Simulation summary

When Tl3PbF5 [P4/nmm] is calculated with an optimally tuned hybrid with spin-orbit coupling, the computed VBM–CBM gap is 4.95 eV.
We ran r²SCAN on CsPtSb [P-6m2, No. 187] and found that its computed VBM–CBM gap is 0.00 eV.